Computed values

According to r2SCAN, the BaNiS₂ (111) surface (space group P4/nmm, tetragonal) (Ni-terminated, with Ba beneath) has a mean tensile surface stress (τ_11 + τ_22)/2 of 0.8 N/m.

At the r2SCAN level, the HoPd₂Ge₂ (101) surface (space group I4/mmm, tetragonal) (terminated by half a layer of Ho, with Pd beneath) shows an electron work function of 3.72 eV.

According to r2SCAN, the (001) surface of Y4MgZn3 (space group Pmmm) (ending in YZn over Y and, on the other side, ending in Y over Zn) has an avg. surface energy γ_s of 1.15 J/m² and a mean direction-averaged surface stress (tensile positive) of 1.0 N/m.

At the r2SCAN level, the (001) surface of Lu3Cu4Si4 (space group Immm) (ending in half a plane of Lu over LuSi2) shows an electron work function of 2.70 eV.

At the r2SCAN with HSE06 band edges level, the Ba vacancy in Ba₂GaNbO₆ (space group Fm-3m, cubic) shows a zero-phonon energy for electron capture at a centre of charge -1 of 4.02 eV, a relaxation energy for electron capture in charge state -1 of 0.94 eV, a mean energy of the phonons coupled to electron capture by a center of charge -1 of 52 meV, a lower bound on the HR factor for electron capture at charge -1 of 18.1, a classical barrier for nonradiative electron capture in the -1 charge state of 2.53 eV and an emission peak energy for radiative electron capture in charge state -1 of 3.08 eV.

At the r2SCAN with HSE06 band edges level, the Ba vacancy in BaAl₂O(BO₃)₂ (space group R32, rhombohedral) (remark: further charges may be stable) shows an unpaired-spin count for q = -1 of 1 and an unpaired-spin count for q = -2 of 0.00.

According to r2SCAN, the PrRuSn (101) surface (space group Pnma, orthorhombic) (Pr-terminated, with Sn, Pr and Ru beneath) has a displacement of surface praseodymium atoms away from the middle of the slab of -0.12 Å.

According to r2SCAN with HSE06 band edges, O on S's site in Cd5OS4 (space group I-4m2) (site 4f at 0 0.5 0.66, in the growth that favours it most) has an E_f(q = 0, E_F = E_VBM) of 0.24 eV.

According to r2SCAN, the Sc₈CN₃ (0001) surface (space group R-3m, rhombohedral) (terminated by 4 Sc, with CN₃ beneath) has a surface energy per unit area of 1.44 J/m².

According to r2SCAN, the ScTiCu₄ (001) surface (space group P4/mmm, tetragonal) (Cu-terminated, with Cu and Ti beneath) has an electron work function of 3.67 eV.

At the r2SCAN level, S migration by the vacancy mechanism in SiO2 (α-quartz, on O's site, paired with a vacancy of O, charge 0) (remark: At the highest saddle the closed shell isn't the lowest electronic state; this method missed its lab check) shows an activation energy for migration along [0 0 1] of 5.04 eV.

According to r2SCAN with HSE06 band edges, a substitutional Cl impurity at the O site in rutile GeO₂ (remark: further charges may be stable) has a transition level ε(+/0) measured from the VBM of 3.71 eV and a transition level ε(+/0) measured down from the CBM of 0.02 eV.